Calculations on a (111) slab of Nb (6.6 Å thick film) with GGA-PBEsol (remark: doubtful: it includes the strain energy of another functional's geometry) yield a surface energy per unit area of 2.7 J/m2. As measured, Nb (Im-3m) has a mean surface energy of 2.1 J/m² (high temperature, near melting point).
Calculations on the (11-20) surface of CuGaS2 [P3m1] (3.7 Å film) with DFT-LDA (remark: doubtful: it includes the strain energy of another functional's geometry) yield a surface energy per unit area of 0.5 J/m2.